Simulation summary

At the PET-MAD-S 1.6+D3(BJ) (machine-learned potential) level, RbLiCdS₂ (space group I4̄m2) shows a lowest optical phonon at the zone centre (negative if imaginary) of 56.26 cm⁻¹.
According to PBEsol, Ca4AsSbO (space group I4mm) (+1.6% biaxial strain in the (100) plane) has a lowest optical phonon at the zone centre (negative if imaginary) of 84.80 cm⁻¹.
According to SevenNet-0 (machine-learned potential), LaZrNi₂Ge₂ (space group P3̄m1) has a lowest optical phonon at the zone centre (negative if imaginary) of 74.65 cm⁻¹.
According to HSE06, Cs₂CaMgAs₂ (space group P4̄m2) has a lowest optical phonon at the zone centre (negative if imaginary) of 51.75 cm⁻¹.
At the MACE-MPA-0 (machine-learned potential) level, Hg₂Zn₄SeTe₅ (space group P3m1) shows a lowest optical phonon at the zone centre (negative if imaginary) of 19.79 cm⁻¹.
At the PBEsol level, MoRu2Zn (space group Fm-3m) (at 10 GPa) shows a lowest optical phonon at the zone centre (negative if imaginary) of 164.3 cm⁻¹.
According to SG4, SrAg₂Al₃ (space group P6/mmm) (in the SrPd₂Al₃ lattice) has a lowest optical phonon at the zone centre (negative if imaginary) of 113.5 cm⁻¹.
According to HSE06, GeSiC (space group P3̄m1) has a lowest optical phonon at the zone centre (negative if imaginary) of 105.2 cm⁻¹.
At the PBEsol level, ordered CuGa₀.₅Al₀.₅Se₂ (space group I4̄) (+3.6% shear, axes [110] and [001]) shows a lowest optical phonon at the zone centre (negative if imaginary) of 62.18 cm⁻¹.
At the PBEsol level, ZrTi₂B₆ (space group R3̄m) (in the Ti₂GaB₆ lattice) shows a lowest optical phonon at the zone centre (negative if imaginary) of 304.3 cm⁻¹.
According to optB88-vdW, Ag₂CdI₄ (space group P4̄2m) has a lowest optical phonon at the zone centre (negative if imaginary) of 10.10 cm⁻¹.
At the r²SCAN level, RbKCaSnO₄ (space group P2/m) (-1.5% (001) biaxial strain) shows a lowest optical phonon at the zone centre (negative if imaginary) of 80.70 cm⁻¹, a mean electronic relative permittivity of 3.399 and a long-wavelength refractive index (mean over directions) of 1.844.
At the PBEsol level, TiMo₂Ga₉ (space group Fmmm) shows a lowest optical phonon at the zone centre (negative if imaginary) of 39.25 cm⁻¹.
At the PET-OMAD-S (machine-learned potential) level, SrZnCuGe₂ (space group I4̄m2) shows a lowest optical phonon at the zone centre (negative if imaginary) of 30.55 cm⁻¹.
At the PET-MAD-S 1.6 (machine-learned potential) level, Hg₃SSe₂ (space group P3m1) (-2.4% uniaxial strain parallel to [112̄0]) shows a lowest optical phonon at the zone centre (negative if imaginary) of 14.69 cm⁻¹.
At the r2SCAN+D3(BJ) level, TeSe₂ (space group C2/m) (+1% uniaxial strain parallel to [001]) shows a lowest optical phonon at the zone centre (negative if imaginary) of -81.03 cm⁻¹.
At the r²SCAN level, Mo₃Rh₂Co (space group P6̄m2) (at p = 4 GPa) shows a lowest optical phonon at the zone centre (negative if imaginary) of 68.41 cm⁻¹.
According to WC, Cs2CdH4 (space group I4/mmm) has a lowest optical phonon at the zone centre (negative if imaginary) of 26.64 cm⁻¹.
According to GFN1-xTB (tight binding), GeSi3 (space group P2/m) has a lowest optical phonon at the zone centre (negative if imaginary) of 67.83 cm⁻¹.
At the PBEsol level, ScZrGe2As2 (space group P4mm) shows a lowest optical phonon at the zone centre (negative if imaginary) of 71.67 cm⁻¹.
According to PBEsol, Cd₂Ag₃ (space group Immm) (-4.5% [001] uniaxial strain, lateral dimensions fixed) has a lowest optical phonon at the zone centre (negative if imaginary) of 57.81 cm⁻¹.
At the PET-OMat-S (machine-learned potential) level, MgNiZn (space group Imma) shows a lowest optical phonon at the zone centre (negative if imaginary) of 90.71 cm⁻¹.
According to MACE-MPA-0 (machine-learned potential), Hf₂CGe (space group R3m) has a lowest optical phonon at the zone centre (negative if imaginary) of 88.67 cm⁻¹.
At the HSE06 level, ordered ZnS₀.₅Se₀.₅ (space group I4̄2d) (-0.5% (110) biaxial strain) shows a lowest optical phonon at the zone centre (negative if imaginary) of 79.95 cm⁻¹.
According to r²SCAN, Y2CuZnAs2O2 (space group P-4m2) has a lowest optical phonon at the zone centre (negative if imaginary) of 57.66 cm⁻¹.
At the PBEsol level, MoSi₂ (space group Cmcm) shows a lowest optical phonon at the zone centre (negative if imaginary) of 151.1 cm⁻¹.
According to HSE06, RbTlGe₂Cl₆ (space group R3) has a lowest optical phonon at the zone centre (negative if imaginary) of 33.57 cm⁻¹.
At the PET-OMat-S (machine-learned potential) level, CoB (space group Pnma) shows a lowest optical phonon at the zone centre (negative if imaginary) of 181.4 cm⁻¹.
At the SevenNet-l3i5 (machine-learned potential) level, Mg₃Ir₂PtIn₃ (space group P6̄2m) shows a lowest optical phonon at the zone centre (negative if imaginary) of 58.22 cm⁻¹.
According to HSE06, Li₃Tl (space group Fm3̄m) has a lowest optical phonon at the zone centre (negative if imaginary) of 183.3 cm⁻¹.
At the r2SCAN+D3(BJ) level, SiCl₄ (space group I4̄3m) shows a lowest optical phonon at the zone centre (negative if imaginary) of 45.34 cm⁻¹.
At the PBEsol level, ordered Cd₀.₇₅Zn₀.₂₅S (space group R3m) shows a lowest optical phonon at the zone centre (negative if imaginary) of 34.44 cm⁻¹, a mean lattice thermal conductivity at 300 K of 8.164 W/(m K), a lattice thermal conductivity across the c axis at 300 K of 8.489 W/(m K) and a mean lattice thermal conductivity at 300 K with a single isotope of each element of 8.467 W/(m K).